{"formula": "Fe3PtNi3", "sg": "I4mm", "case": "(100) surface, 6.4 Å film", "xc": "r²SCAN+rVV10", "electronic density of states near the Fermi level (within about 0.2 eV) [states/eV per atom]": 0.733, "spin polarization around the Fermi energy [%]": -52.54, "largest single-site spin moment (m_max) [Bohr magnetons]": 3.291}
{"formula": "WIr3", "sg": "Pmmn", "case": "(001) surface, 9.6 Å film", "xc": "r²SCAN", "workfunction [eV]": 5.27}
{"formula": "Y₂K₄Sb₂Se₇I", "sg": "P1", "case": "middle one of the dopant pairs", "xc": "r²SCAN", "remark": "doubtful", "E(pair) − E(isolated defects) [eV]": -0.606}
{"formula": "LaCaBa₂Te₄", "sg": "P2/m", "xc": "r²SCAN", "electronic density of states near the Fermi level (within about 0.4 eV) [states/eV per atom]": 0.355, "Voigt–Reuss–Hill shear modulus [GPa]": 22.01, "Young's modulus (Voigt–Reuss–Hill average) [GPa]": 55.54, "Poisson's ratio ν_H in the Hill approximation": 0.262, "longitudinal sound speed in the polycrystalline material [km s⁻¹]": 3.603, "transverse sound velocity v_t of the polycrystalline aggregate [km s⁻¹]": 2.047}
{"formula": "MnCuCs₂I₅Cl", "sg": "Fmm2", "xc": "LDA+U", "remark": "doubtful: it includes the strain energy of another functional's geometry", "mixing enthalpy with respect to I4/mmm Cs₂CuMnCl₆ and I4/mmm Cs₂CuMnI₆ [meV/atom]": 11.72}
{"formula": "normal spinel magnesium gallate", "xc": "r²SCAN", "longitudinal sound speed in the polycrystalline material [km s⁻¹]": 7.628, "transverse sound velocity v_t of the polycrystalline aggregate [km s⁻¹]": 4.085, "Debye temperature Θ_D from the average sound velocity [K]": 622.3}
{"formula": "Y2InAlN4", "sg": "Pm", "case": "neutral Al vacancy, 32-atom cell, from the pure elements", "xc": "LDA", "remark": "doubtful: it includes the strain energy of another functional's geometry", "defect formation enthalpy ΔH_f [eV]": 8.39}
{"formula": "Ba₂LiNaH₆", "sg": "P4/mmm", "case": "Cd(Na), 1/4 substitution", "xc": "SevenNet-0 (machine-learned potential)", "ΔE_sub [eV]": 0.37}
{"formula": "fluorite-type nickel disilicide", "xc": "LDA", "electronic density of states near the Fermi level (within about 0.4 eV) [states/eV per atom]": 0.292}
{"formula": "MoCoNi2Si5", "sg": "I-4m2", "xc": "HSE06", "electronic density of states near the Fermi level (within about 0.4 eV) [states/eV per atom]": 0.286}
{"formula": "RbAuBr4", "sg": "P21/c", "xc": "sX-LDA", "calculated band-gap energy [eV]": 2.05}
{"formula": "Al₂NiTa", "sg": "P4/mmm", "xc": "SevenNet-l3i5 (machine-learned potential)", "remark": "without LO-TO splitting", "maximum zone-center phonon frequency (no LO-TO splitting) [1/cm]": 360}
{"formula": "NbRuP", "sg": "Pnma", "case": "(001) surface, 7.1 Å film", "xc": "GGA-PBEsol", "workfunction [eV]": 4.19}
{"formula": "Al₂Co₂RhIrTi₂", "sg": "P4̄m2", "case": "V(Rh)×, 32 atoms per supercell, pure elements as reference", "xc": "GGA-PBEsol", "defect formation enthalpy ΔH_f [eV]": 1.91}
{"formula": "Ba3LaTe4", "sg": "Cmmm", "case": "Ca substituting for Ba (site 1 of 2), 1 in 12", "xc": "vdW-DF-cx", "remark": "doubtful: it includes the strain energy of another functional's geometry", "ΔE_sub [eV]": 0.81}
{"formula": "Zn₂HgSSe₂", "sg": "P3m1", "case": "Al(Hg), 1/4 substitution", "xc": "GGA-PBEsol", "ΔE_sub [eV]": -0.85}